Simulation summary

## orthorhombic O₄PbSiSr (space group P2₁2₁2₁, No. 19)
r2SCAN meta-GGA results
remark: signs depend on the cell's orientation
Pockels coefficient (r63): 2.30 pm/V
Pockels coefficient (r41): 1.63 pm/V
Pockels coefficient (r52): 0.06 pm/V

## BiCuPtS3 (space group P212121)
r2SCAN meta-GGA results
electron Frohlich coupling: 0.445
electron polaron binding: 6.3 meV
electron polaron mass: 0.40 m_e
mean longitudinal polar phonon: 14 meV

## rhombohedral INSr₂ (space group R3̄m, No. 166)
r2SCAN+rVV10 results
energy above hull: 0.0 meV/atom
cohesive energy: 3.88 eV/atom
density: 4.94 g/cm³
formation energy with spin-orbit coupling: -1.343 eV/atom

## Tl4ThTe4 (space group C2/m)
r2SCAN+rVV10 results
remark: without LO-TO splitting
top optical phonon: 132 cm-1

## FeSb2 (space group Pnnm)
r2SCAN meta-GGA results
mean on site force constant (Fe): 164 N/m
mean on site force constant (Sb): 128 N/m

## RhSiTe3 (space group R-3), at 600 K
r2SCAN+rVV10 results
median speed (heat carriers along the best direction): 2.1 km/s
median lifetime (heat carriers along the best direction): 26 ps

## trigonal B₂F₂O₃Pb (space group P31m, No. 157)
r2SCAN meta-GGA results
rms displacement along one axis at 0 K (Pb): 0.034 Å
rms displacement along one axis at 0 K (B): 0.050 Å
rms displacement along one axis at 0 K (O): 0.052 Å
rms displacement along one axis at 0 K (F): 0.058 Å

## Cs2LiAsO4 (space group Cmc21), electrons
HSE06 + SOC results
highest power factor over relaxation time (300 K): 2.7 ×10¹⁰ W/(m K² s)
highest power factor over relaxation time (600 K): 7.5 ×10¹⁰ W/(m K² s)
highest power factor over relaxation time (900 K): 13 ×10¹⁰ W/(m K² s)